Crystal  Space group  System  Method  Result
CoNiCl6  P-31m  +3% uniaxial strain along [0001], other dimensions held  r²SCAN+rVV10  degree of spin polarisation around EF 98.49 %; maximum site-projected spin moment 1.051 Bohr magnetons
Cl  Pbca  at 8 GPa  HSE06+D3  longest center-to-vertex distance in the Cl coordination polyhedron 1.960 Å; ΔV/V0 -37.46 %